Calculated properties

We ran harmonic transition-state theory on r2SCAN+rVV10//rev-vdW-DF2 on the reaction TiCpCl2* + AlH(CH3)2Cl* → Ti(CH3)CpCl2* + AlH(CH3)Cl* on Al-terminated γ-TiAl(110) (remark: the same calculation in rev-vdW-DF2 missed its lab check on barriers; the barrier may be far too high, as the path may not begin at the reactant's lowest pose; only an estimate, as no saddle converged; the slab's lower magnetic state isn't used; further bonds break past the saddle) and found that its log10 of the backward rate constant in s⁻¹ (300 °C, per site at unit coverages) is 5.1.
When cleavage of hydrogen from surface-bound CH3C(C)CH2, with CH3C(C)CH and H both staying adsorbed, on TaSi2(10-12) terminated by silicon is calculated with harmonic transition-state theory on optB88-vdW//rev-vdW-DF2 (remark: the same calculation in rev-vdW-DF2 missed its lab check on barriers), the log10 of the backward rate constant in s⁻¹ (300 °C, per site at unit coverages) is 3.3.
We ran harmonic transition-state theory on rev-vdW-DF2 on the reaction AlI3* → AlI2* + I* on Al/Co-terminated CoAl(110) (remark: this method missed its lab check on barriers; a bond is so stretched that an adsorbate may be little more than its pieces; it probably has a faster way to split) and found that its log10 of the backward rate constant in s⁻¹ (300 °C, per site at unit coverages) is 6.9.
We ran harmonic transition-state theory on RPBE//rev-vdW-DF2 on the reaction Ti(CH3)Cp2* → Ti(CH3)(Cp)* + (Cp)* on Si-terminated C54-TiSi2(111) (remark: the surface itself rearranges; a much lower path may exist; DFT didn't follow the whole path) and found that its log10 of the backward rate constant in s⁻¹ (300 °C, per site at unit coverages) is 4.8.
We ran harmonic transition-state theory on RPBE//rev-vdW-DF2 on the splitting of adsorbed H2 into 2 adsorbed hydrogen atoms on the silicon-terminated (112) face of tetragonal MoSi2 already carrying 9.7 hydrogen atoms per square nanometer (simulation cell of 1.24 nm² in the surface plane) (remark: the surface itself rearranges; the barrier may be too high, as the path starts above the reactants' lowest state; the layer rearranges into a higher form than its reference, and a lower one may exist; DFT didn't follow the whole path) and found that its log10 of the backward rate constant in s⁻¹ (300 °C, per site at unit coverages) is 2.1.
When the reaction HF* → F* + H* on Ir(111) precovered with 7.8 F per nm² (1.03 nm² cell) is calculated with harmonic transition-state theory on r2SCAN+rVV10//rev-vdW-DF2 (remark: the same calculation in rev-vdW-DF2 missed its lab check on clean surfaces' barriers; only an estimate, as no saddle converged; may be too fast, as any rise to the separated fragments isn't counted; a reactant or product has no intact minimum), the log10 of the backward rate constant in s⁻¹ (300 °C, per site at unit coverages) is 7.6.
When PF* → F* + P* on Al/Ir-terminated IrAl(110) is calculated with harmonic transition-state theory on rev-vdW-DF2 (remark: this method missed its lab check on barriers; the saddle has no imaginary mode on a rigid slab; the saddle is mainly another motion than the bond's breaking), the log10 of the backward rate constant in s⁻¹ (300 °C, per site at unit coverages) is 11.1.
We ran harmonic transition-state theory on rev-vdW-DF2 on the reaction HCO* → CH* + O* on Si-terminated tetragonal WSi2(112) (remark: this method missed its lab check on barriers; the surface itself rearranges) and found that its log10 of the backward rate constant in s⁻¹ (300 °C, per site at unit coverages) is -6.2.
When the reaction cyclo[C(CH2CH3)(SiI2)CHCHCHCH]* → (EtCp)* + SiI2* on Ni/Si-terminated NiSi(111) is calculated with harmonic transition-state theory on rev-vdW-DF2 (remark: this method missed its lab check on barriers; the surface itself rearranges; a bond is so stretched that an adsorbate may be little more than its pieces), the log10 of the backward rate constant in s⁻¹ (300 °C, per site at unit coverages) is 2.1.
When the reaction CH3CH2OH* → CH2CH2OH* + H* on Cu(111) is calculated with harmonic transition-state theory on RPBE//rev-vdW-DF2, the log10 of the backward rate constant in s⁻¹ (300 °C, per site at unit coverages) is 7.0 and the log10 of the reaction probability per collision from the gas (300 °C) is -20.1.
We ran harmonic transition-state theory on RPBE//rev-vdW-DF2 on the reaction 2 NH* → NH2* + N* on Hf/N-terminated HfN(100) (remark: the program warned about an electronic state) and found that its log10 of the backward rate constant in s⁻¹ (300 °C, per site at unit coverages) is 10.8.
We ran harmonic transition-state theory on optB88-vdW//rev-vdW-DF2 on the reaction SiH3I(a) → SiH2I(a) + H(a) on δ-Ni2Si(100), Ni termination, b < a < c axis convention (remark: the same calculation in rev-vdW-DF2 missed its lab check on barriers; a pose with a barely broken bond is lower; it probably has a faster way to split) and found that its log10 of the backward rate constant in s⁻¹ (300 °C, per site at unit coverages) is 11.1.
When the reaction of adsorbed MoCl5 with adsorbed H to form adsorbed MoCl4 and adsorbed HCl on the Si-terminated (110) facet of Mo5Si3 is calculated with harmonic transition-state theory on RPBE//rev-vdW-DF2 (remark: a bond is so stretched that an adsorbate may be little more than its pieces; only an estimate, as no saddle converged; further bonds break past the saddle), the log10 of the backward rate constant in s⁻¹ (300 °C, per site at unit coverages) is -3.4.
We ran harmonic transition-state theory on optB88-vdW//rev-vdW-DF2 on the reaction HCOOH* → CHOH* + O* on Ru(0001) precovered with 1.3 (EtCp) per nm² (1.59 nm² cell) (remark: the same calculation in rev-vdW-DF2 missed its lab check on clean surfaces' barriers; an adsorbed state may be short-lived) and found that its log10 of the backward rate constant in s⁻¹ (300 °C, per site at unit coverages) is 2.9.
We ran harmonic transition-state theory on rev-vdW-DF2 on the decomposition of surface-bound MoO2 to surface-bound MoO and O on Mo(321) with 16.2 coadsorbed Si atoms per nm² (simulation cell of 1.11 nm² in the surface plane) (remark: this method missed its lab check on clean surfaces' barriers; the barrier may be far too high, as the path may not begin at the reactant's lowest pose; the saddle has no imaginary mode on a rigid slab) and found that its log10 of the backward rate constant in s⁻¹ (300 °C, per site at unit coverages) is -0.1.
When the elementary step NH3(ads) + Cl(ads) → NH2(ads) + HCl(ads) on θ-CuAl2(001) with Al termination is calculated with harmonic transition-state theory on optB88-vdW//rev-vdW-DF2 (remark: the same calculation in rev-vdW-DF2 missed its lab check on barriers), the log10 of the backward rate constant in s⁻¹ (300 °C, per site at unit coverages) is 7.7.